Computed values

Calculations on Ti3Ir2NiAl3 (P-62m) (+4.5% biaxial strain in the (0001) plane, other dimensions held) with WC yield a near-Fermi-level density of states (DOS, window half-width ≈ 0.2 eV) of 0.469 states/eV per atom.